According to RPBE, C substituting for Si at the coincidence interface of Si-terminated CoSi2(111) with Ti(0001) (one solute atom per 0.86 nm², matched at 7:12 surface cells, rotated by 10.9°, Ti strained by -2.2% and -2.2%) (remark: the same calculation in r2SCAN missed its lab check; an idealized interface, with no sites tried inside the Ti; the partner has distorted; the fracture surfaces are metastable; the interface was relaxed in a higher electronic state; a lower, rearranged form isn't counted; the conductor would break within itself first) has a Rice-Wang change in the work of separation per solute atom (negative if embrittling) (solute on the Ti fracture surface) of -0.12 eV.